DFT results

TaHfBa₂O₆ (#225), (100) surface plane, terminated at a different atomic plane by r²SCAN -> γ_surf 1.3 J m⁻²
1T-TaS2 (P-3m1) by r2SCAN, for the best-conducting or the mean polarisation (remark: above a zero of ε1 at 2.75 eV that is too damped to count) -> ħω_p of the lowest plasmon (most conductive polarisation or polarisation average) 21.78 eV
Al₈Ba₄O₁₅ (#182) by r²SCAN -> bulk modulus K 94 GPa
GaAgGeSe₄ (#82), (001) surface plane by r2SCAN+rVV10 (remark: may be polar) -> γ_surf 0.6 J m⁻²
Al₁₁Mn₁₃Cu₄Te₃₂ (#81) by r2SCAN+rVV10 -> r2SCAN full-QHA average linear CTE at 300 K 5.8 ppm/K, proportion of the positive part of the thermal expansion coefficient α at 300 K cancelled by phonons with Grüneisen parameter γ < 0, from r2SCAN with van der Waals corrections 35 %
ScTi3Mo2C6 (R-3m) by r²SCAN -> r2SCAN resistivity of a square wire of width 8 nm at 300 K 107.9 μΩ·cm
PtCuCl₄ (#55) by r2SCAN+rVV10 -> bulk modulus K 22 GPa
Co3Be5B (P-62m) by r²SCAN -> net spin moment 0.2 μB/atom